Calculated properties

compound	symmetry	case	theory	remark	result	experiment
Zn3V4(PO4)6	P-1	(010)-oriented surface, terminated by O (out of VO3), with VO2 (out of VO3) and P beneath	r²SCAN+U	-	shift of the outer O atoms toward the vacuum, relative to the slab midplane -0.18 Å	-
Pd3CuAl4	R3	(11-20)-oriented surface, Al-terminated, with PdAl beneath	r²SCAN	-	work function 4.65 eV	-
fluor-topaz (Al2SiO4F2)	-	(010)-oriented surface, F-terminated, with AlO beneath, from the bulk band edges	r²SCAN	-	ionization energy 10.03 eV	-
high-temperature BaSiO3	-	-	r²SCAN	-	ΔH_f -3.23 eV per atom	formation enthalpy -388.7 kcal/mol (298 K)
MgPdO3	R3c	(10-11)-oriented surface, O-terminated, with Pd, O and Mg beneath, from the bulk band edges	HSE06	-	electron affinity 5.12 eV	-
SbAsSe3	Pnma	Co on the As site, in the growth that favours it most	r²SCAN+rVV10 with HSE06 band edges	further charges may be stable	formation energy at the VBM for charge state +2 0.88 eV; formation energy at the VBM for charge state 0 0.44 eV; formation energy at the VBM for charge state -1 1.07 eV; formation energy at the VBM for charge state -2 2.19 eV	-
3C-SiC	F-43m	Rh on Si's site	HSE06	further charges may be stable	(+/0) CTL above the VBM 1.70 eV; (+/0) CTL below the CBM 0.53 eV; (0/−) CTL above the VBM 2.17 eV; (0/−) CTL below the CBM 0.06 eV	-
clinoenstatite (MgSiO3)	P21/c	O monovacancy, site 4e at 0.39 0.22 0.51	DD-RSH-CAM	further charges may be stable	emission FWHM at room temperature for hole capture in charge state -1 0.92 eV	-
HfP2S6	R3	-	r²SCAN+rVV10	-	closest P–S contact distance 2.03 Å; closest Hf–S contact distance 2.55 Å	-
rutile SnO2	-	defect pair of Sb on the Sn site and a Sn monovacancy	HSE06	Sb_Sn–v_Sn(+1) can rearrange into a lower defect; the host may rearrange around Sb_Sn–v_Sn(+1); Sb_Sn–v_Sn can rearrange into a lower defect; v_Sn(0) can rearrange into a lower defect; the host may rearrange around v_Sn(0); v_Sn can rearrange into a lower defect	association energy (positive means attraction) for E_F at the VBM 0.61 eV	-
NaCaSiO3(OH)	P21	Si self-interstitial, in the growth that favours it most	r²SCAN with HSE06 band edges	-	defect formation energy with E_F halfway between the VBM and CBM 8.22 eV	-
AgGaTe2	I-42d	Te vacancy	r²SCAN+rVV10 with HSE06 band edges	-	(2+/0) CTL above the VBM 0.04 eV; (2+/0) CTL below the CBM 1.20 eV; (0/−) CTL above the VBM 0.64 eV; (0/−) CTL below the CBM 0.61 eV; (−/2−) CTL above the VBM 0.81 eV; (−/2−) CTL below the CBM 0.44 eV	-
MgScGaO4	Imma	N on O's site, site 8i at 0.24 0.25 0.0	r²SCAN with HSE06 band edges	-	(+/0) CTL above the VBM 1.35 eV; (+/0) CTL below the CBM 3.43 eV; (0/−) CTL above the VBM 2.27 eV; (0/−) CTL below the CBM 2.51 eV	-
BaTa2V2O11	R-3m	(0001)-oriented surface, terminated by a half layer of Ba, with O beneath, from the bulk band edges	HSE06	-	ionization energy 6.33 eV	-
half-Heusler ScAuSn	F-43m	Au on the Sc site, in the growth that favours it most	r²SCAN with HSE06 band edges	-	defect formation energy with E_F halfway between the VBM and CBM 1.17 eV	-
MoP	P-6m2	dilute Si solute	r²SCAN	it replaces P; with a chemical potential of -1.42 eV for the replaced atom	solution energy relative to the elemental solute -0.61 eV	-